Calculations on BaO6RuSb2Sr2 (space group P3m1) with HSE06 (remark: doubtful: it includes the strain energy of another functional's geometry) yield an alloy formation enthalpy from the P-3m1 parent compounds Ba3RuSb2O6 and Sr3RuSb2O6 of 1.533 meV/atom. With MACE-MPA-0 (machine-learned potential), we obtain for Ba2O6RuSb2Sr (space group P-3m1) (remark: doubtful: the cell and its end members may not have kept one structure) an alloy formation enthalpy from the P-3m1 parent compounds Ba3RuSb2O6 and Sr3RuSb2O6 of -2.229 meV/atom.